Computed values

r2SCAN+SOC predicts that the Va$_{\mathrm{In}}$[0] defect (next to 6 In, 7 La and 1 Y) in monoclinic La$_5$YIn$_6$ [C2/m] (24-atom supercell, referenced to the pure elements) (remark: doubtful: it includes the strain energy of another functional's geometry) has a formation energy of 1.64 eV.